According to DFT (LDA), the perovskite phase of PbTiO₃ ((110)-oriented film under 0% biaxial strain, space group P1, pseudocubic setting with a ≤ b) (remark: not checked against measurements; the cell is polar, so this may be a frozen ferroelectric's response) has an ionic polarization from formal charges of 46.4 μC/cm². According to DFT (LDA), the anatase polymorph of TiO₂ doped substitutionally with 1 Y (for Ti) and interstitially with 1 Li per 16 formula units (lowest-energy configuration found, zero stress, space group P1, axes of the ideal anatase cell with a ≤ b) (remark: not checked against measurements; the cell is polar, so this may be a frozen ferroelectric's response; includes local shifts around the defects) has an ionic polarization from formal charges of 2.0 μC/cm². At the DFT (LDA) level, Pb-substituted perovskite CaTiO₃ (1 Pb on Ca sites per 8 formula units) (stress-free, space group Pm, pseudocubic axes a ≤ b ≤ c) (remark: not checked against measurements; the perovskite cell's tilts and polarity may come from its cation order; the cell is polar, so this may be a frozen ferroelectric's response; includes local shifts around the defects) shows an ionic polarization from formal charges of 6.4 μC/cm². At the r2SCAN+rVV10 level, (La, Li) co-doped SrZrO₃ perovskite (1 La and 1 Li on Sr sites per 8 f.u.) (most stable of the arrangements considered, mechanically free, symmetry Pm, pseudocubic a, b, c from shortest to longest) (remark: not checked against measurements; the cell is polar, so this may be a frozen ferroelectric's response; includes local shifts around the defects) shows an ionic polarization from formal charges of 12.3 μC/cm². According to r2SCAN+rVV10, perovskite SrZrO₃:Nb,N (1 Nb_Zr + 1 N_O per 8 f.u.) (most favorable arrangement found, cell and ions relaxed, space group P1, referred to pseudo-cubic axes a ≤ b ≤ c) (remark: not checked against measurements; the cell is polar, so this may be a frozen ferroelectric's response; includes local shifts around the defects) has an ionic polarization from formal charges of 5.0 μC/cm². At the DFT-PBEsol level, anatase TiO2 with 4 Zn for Ti and 8 Sb for Ti in 12 formula units (lowest arrangement found, stress-free, space group Cm, the ideal anatase cell's axes a ≤ b) (remark: not checked against measurements; includes local shifts around the defects) shows an ionic polarization from formal charges of 2.1 μC/cm². According to DFT-PBEsol, Ruddlesden-Popper Ca5Ti4O13 (stress-free, space group Cmc21, the ideal Ruddlesden-Popper cell's axes a ≤ b) (remark: not checked against measurements; the cell is polar, so this may be a frozen ferroelectric's response) has an ionic polarization from formal charges of 7.1 μC/cm². According to DFT (LDA), Ruddlesden-Popper Sr5Ti4O13 with 1 Pb for Sr in 2 formula units (stress-free, space group P1, the ideal Ruddlesden-Popper cell's axes a ≤ b) (remark: not checked against measurements; the cell is polar, so this may be a frozen ferroelectric's response; includes local shifts around the defects) has an ionic polarization from formal charges of 3.5 μC/cm². According to DFT (LDA), (Bi, Na) co-doped SrTiO₃ perovskite (1 Bi and 1 Na on Sr sites per 8 f.u.) (most stable configuration found, relaxed to zero stress, Pmm2, apc ≤ bpc ≤ cpc) (remark: not checked against measurements; functionals give different space groups; the cell is polar, so this may be a frozen ferroelectric's response; omits the quantum motion that keeps real SrTiO3 non-polar; includes local shifts around the defects) has an ionic polarization from formal charges of 18.3 μC/cm². According to DFT (LDA), Mg-substituted perovskite BaZrO₃ (1 Mg on Ba sites per 8 formula units) (stress-free, space group Amm2, pseudocubic axes a ≤ b ≤ c) (remark: not checked against measurements; the cell is polar, so this may be a frozen ferroelectric's response; includes local shifts around the defects) has an ionic polarization from formal charges of 17.6 μC/cm². According to DFT-PBEsol, Ba-doped Sr₄Ti₃O₁₀ (Ruddlesden-Popper phase, 2 Sr replaced per 2 formula units) (lowest arrangement found, stress-free, space group Cm, the ideal Ruddlesden-Popper cell's axes a ≤ b) (remark: not checked against measurements; functionals disagree on whether it's polar; the cell is polar, so this may be a frozen ferroelectric's response; includes local shifts around the defects) has an ionic polarization from formal charges of 4.0 μC/cm². At the DFT-PBEsol level, perovskite BaZrO₃:Ga,F (1 Ga_Zr + 1 F_O per 8 f.u.) (most favorable arrangement found, cell and ions relaxed, space group P1, referred to pseudo-cubic axes a ≤ b ≤ c) (remark: not checked against measurements; functionals disagree on whether it's polar; the cell is polar, so this may be a frozen ferroelectric's response; its symmetry isn't settled; includes local shifts around the defects) shows an ionic polarization from formal charges of 1.5 μC/cm². At the DFT-PBEsol level, a (111) superlattice of perovskite BaTiO3 and BaZrO3 (2 and 2 cation planes in turn, stress-free, space group P1, pseudocubic axes a ≤ b ≤ c) (remark: not checked against measurements; functionals disagree on whether it's polar; the cell is polar, so this may be a frozen ferroelectric's response) shows an ionic polarization from formal charges of 8.2 μC/cm².